Simulation summary

## BaIr (R-3m), point defect V_Ba⁰, 28-atom cell
SOGGA11 results
spin polarization P close to the Fermi level: 9.29 %
maximum atom-resolved spin moment: 0.058 Bohr magnetons

## Cd4HgTe5 (I-4m2), (100) surface, 9.2 Å film
HSE06 results
ionization energy: 5.68 eV

## O1-NiO2 (P-3m1), point defect Cu_Ni, 1 in 9
rVV10 results
ΔE_sub: 1.93 eV

## CoPSe (Pca21)
r²SCAN results
cell parameter a: 5.577 Å
lattice constant b: 5.614 Å
length of lattice vector c: 5.566 Å

## Hf6CoSe2 (P31m)
r2SCAN+rVV10 results
density of states within about 0.4 eV of the Fermi energy: 0.537 states/eV per atom

## ZrSe2 (Pca21)
r²SCAN results
cell parameter a: 6.732 Å
lattice constant b: 6.424 Å
length of lattice vector c: 6.483 Å
density: 5.903 g/cc
⟨d_NN⟩: 2.656 Å
shortest nearest-neighbor distance: 2.606 Å
lab value: ZrSe2 (hexagonal, P-3m1): density 5.48 g/cm³

## Hg3Zn2Te5 (Imm2), (010) facet, 11.2 Å film
r2SCAN+D3(BJ) results
ionization energy: 5.14 eV

## Cs2PdTe2 (Immm), (100) facet, 4.1 Å film
r2SCAN+rVV10 results
ionization energy: 3.48 eV

## BaSn5Te6 (C2/m), (010) facet, 13.6 Å film
HSE06 results
remark: doubtful: it includes the strain energy of another functional's geometry
surface formation energy: 0.25 J m⁻²

## ZnSiO3 (Ibam), point defect As_Si, 1 in 8
r2SCAN+D3(BJ)-ATM results
M_tot per cell: 1 Bohr magnetons
maximum atom-resolved spin moment: 0.206 Bohr magnetons

## Ba2TiS3Se (Immm), point defect Cl_Se, 1 in 5
PBEsol results
remark: doubtful: it relaxed to a cell whose proportions differ from the given one's by over 8%
M_tot per cell: 0.088 Bohr magnetons
maximum atom-resolved spin moment: 0.016 Bohr magnetons

## Be2SeTe (I-42d), (110) facet, 11.4 Å film
PBEsol results
calculated bandgap: 1.85 eV

## MnS (Cmc21), point defect Sb_S, 1 in 16
optPBE-vdW results
calculated HOMO-LUMO energy gap ΔE_HL: 0.000 eV

## AlGa (R-3m), point defect V_Al⁰, under -1.5% of biaxial strain in the (0001) plane ({111} on the underlying cubic axes), 32-atom cell
r²SCAN results
remark: doubtful
density of states within about 0.4 eV of the Fermi energy: 0.316 states/eV per atom

## Ca2Rh6B (Fm-3m), point defect V_B⁰, 36-atom cell
HISS results
density of states within about 0.4 eV of the Fermi energy: 0.407 states/eV per atom

## CaZrNi2Sb2 (R3m), (11-20) surface, 8.7 Å film
LDA+U results
CBM depth below vacuum: 3.79 eV